Ti3Mn3N (space group Fd-3m), double counting: fixed, bands: r2scan, kelvin: 600; r2SCAN+DMFT at 600 K with a fixed double counting, paramagnetic; charge gap of the paramagnetic DMFT solution 0.0 eV; largest long-lived local moment of the paramagnet along a single axis from dynamical mean-field theory 0.69 Bohr magnetons; largest DMFT instantaneous on-site magnetic moment (z component) 2.18 Bohr magnetons
PdZrO3 (space group P-1); DFT (r2SCAN); density 6.81 g/cm^3; formation energy ΔEcp relative to the most competing phases 112 meV atom⁻¹; cohesive energy (E_coh) 6.03 eV per atom
monoclinic IrCaO4 (space group P2/c); hybrid DFT (HSE06); calculated electronic band gap 2.1 eV
tetragonal Cu4Mn2Ba3As2Te4 (space group I4/mmm), (001) facet; r2SCAN+rVV10 (remark: may be polar); surface energy per unit area 1.4 J/m²